Calculated properties

Ga2PdRu (P4/mmm) by LDA (VWN) (remark: doubtful) → average Fermi velocity 5.308 10⁵ m/s